Simulation summary

NbSi2 in P6222, dissolved Al, rich limits set by the pure elements or spontaneous vacancies, ignoring other compounds by optB86b-vdW on r2SCAN geometries (remark: the same calculation in r2SCAN missed its lab check) → activation energy for Si-vacancy-mediated diffusion at equilibrium under Nb-rich conditions, referenced to the most stable site 2.38 eV, equilibrium E_a for Si-vacancy-assisted diffusion from the ground-state site, Si-rich 3.18 eV
TiSi2 in Fddd, solute Be atoms, rich limits set by the pure elements or spontaneous vacancies, ignoring other compounds by RPBE on r2SCAN geometries (remark: the same calculation in r2SCAN missed its lab check) → activation energy for Si-vacancy-mediated diffusion at equilibrium under Ti-rich conditions, referenced to the most stable site 2.22 eV, equilibrium E_a for Si-vacancy-assisted diffusion from the ground-state site, Si-rich 3.12 eV